First-principles data

With r2SCAN+rVV10 on rescaled rev-vdW-DF2 geometries, we obtain for a single molybdenum solute atom on a substitutional site 4.6 Å below the (110) surface of tantalum (remark: the same calculation in rev-vdW-DF2 missed its lab check on pure metals) a formation energy of substitutional Mo on the Ta site (referenced to the elemental solids) of -0.40 eV. Calculations on O-site S in HfZrO$_4$ in P-1, no. 2 (chemically ordered alloy, 2i lattice site, neighbour shell of 1 Hf, 2 Zr and 1 O with mean radius 2.20 Å) with DD-RSH-CAM (remark: an unsure finite-size correction) yield a transition level (6+/4+) above E$_v$ of 2.00 eV and a transition level (6+/4+) below E$_c$ of 4.52 eV. With r2SCAN, we obtain for layered hexagonal (held flat) GaN with Sc on 16.7% of the cation sites, with the dopants filling whole columns along c (stress-free, Ga40Sc8N48 cell) (remark: the same calculation in HSE06 missed its lab check) a theoretical bandgap energy (counting any defect levels) of 2.0 eV. Calculations on a surface Mo atom (bonded to 2 O and 10 Mo, and to O and C of the adsorbate; 0.9 Å below the adsorbate-free surface's top heavy atom) beside intact adsorbed CO2 on Mo(110) with one threefold-site O atom per two top-layer Mo atoms (2×1 periodicity) (surface coverage 0.89 nm⁻²) with r2SCAN+rVV10 yield a shortest Mo–O bond length of 2.03 Å, a d$_{max}$(Mo–O) of 2.12 Å, a shortest Mo–Mo bond of 2.64 Å, a Mo-Mo bond length (max) of 3.30 Å, a molybdenum–oxygen bond distance to the adsorbate of 2.27 Å and a molybdenum–carbon bond distance to the adsorbate of 2.39 Å. Calculations on an N atom (in a molecule with no bond to the surface; bonded to 2 C and Zr; one of 4 alike) of intact adsorbed Zr(NMe2)4 on amorphous SiO$_2$ bearing 4.1 silicon-bound CH$_3$ groups per square nanometer (surface coverage 0.69 nm⁻²) with r2SCAN+rVV10 (remark: one small patch, and a learned potential made the glass) yield a bond length d(N-C) of 1.45 Å, a bond length d(N-Zr) of 2.06 Å and a perpendicular height above the outermost heavy atom of the adsorbate-free substrate of 3.1 Å. With ωB97X-D3(BJ), we obtain for gaseous MoBr(CO)2⁺ (triplet, cation of: bromodicarbonylmolybdenum) (remark: a ground state's spin is unsure) a Mo–Br separation of 2.327 Å, a r(Mo-C) (center to ligand) of 2.006 Å, an angle Br-Mo-C of 96 ° and a C–Mo–C angle of 89 °. With HSE06, we obtain for a C-site vacancy paired with C-site P in 4H-SiC in P6$_3$mc, no. 186 (4H polytype, charge +2, spin 1/2, on the quasi-cubic site of C and the quasi-cubic site of C, about C1 symmetry, nucleus: P with 4 Si at 2.16 to 2.21 Å, part of the defect, 3.56 Å from the atom with the most spin) (remark: the isotropic part lacks core polarization) a ³¹P principal hyperfine coupling constant (smallest in magnitude) of -5.61 MHz, a median-magnitude eigenvalue of A(³¹P) of 6.05 MHz and a ³¹P A-tensor principal component of greatest magnitude of -6.66 MHz. Calculations on 0.25 ML Cu/fcc Cu(111) with random lattice-site occupation (averaged over 2 independent structures, in-plane cell area 89 Å²) with r2SCAN + Boltzmann transport (remark: this method missed its lab check) yield a diffuse scattering fraction 1 - p (0 for specular scattering) of 0.531 and a Δρ·d per surface, thick-film limit of 6.19 μΩ cm nm.